Q: What does r2SCAN ΔSCF on r2SCAN+rVV10 geometries give for a surface Ru atom (bonded to 9 Ru, and to C of the adsorbate; 1.2 Å below the adsorbate-free surface's top heavy atom) beside reacted ZnMe2 (split into CH3Zn (on Ru) and CH3 (on Ru)) on Ru(0001), with a quarter layer of O in hcp hollows (2×2) (coverage 0.99 per nm²) (remark: its lab check passed, but had no case like this; other products may be lower)?
A: The Ru 3d5/2 core-level binding energy relative to E_F (calibrated against one experimental peak) is 279.61 eV, the Ru 3d5/2 binding energy shift relative to the substrate peak is -0.38 eV, the Ru 3d5/2 core-level shift excluding final-state screening, relative to the same line of the substrate is -0.34 eV and the core-hole screening contribution to the Ru 3d5/2 BE shift relative to the substrate signal is -0.04 eV.

Task: estimate the RPBE ΔSCF on r2SCAN+rVV10 geometries result for a surface Ru atom (bonded to H, 6 Al and 4 Ru, and to C of the adsorbate; 0.1 Å above the adsorbate-free surface's top heavy atom) beside intact adsorbed CoCp2 on clean RuAl(110) (1.00 nm⁻² coverage) (remark: its lab check passed, but had no case like this; partly dissociated, with a bond stretched by over 18%; may be in another magnetic state; its calibration, in a metal, may not carry over; at best metastable, as a reacted form is lower).
Answer: Ru 3d5/2 core-level binding energy relative to E_F (calibrated against one experimental peak) 278.91 eV